Calculated properties

r2SCAN+rVV10 predicts that Hg₂GeTe₄ in I4̄, #82 has a mass density of 7.17 g/cm^3, a decomposition energy ΔE_d (compound minus competing phases) of -17 meV per atom and an atomisation energy per atom of 2.35 eV/atom.
r2SCAN meta-GGA predicts that ZrTaN₂ in P6₃/mmc, #194 has a V/N of 11.2 A^3/atom.
r2SCAN meta-GGA predicts that AcThP2 in R-3m has an E_f of -1.74 eV/atom.
GGA-PBE gives PdPtBi in I4/mmm an E_f of -0.20 eV/atom.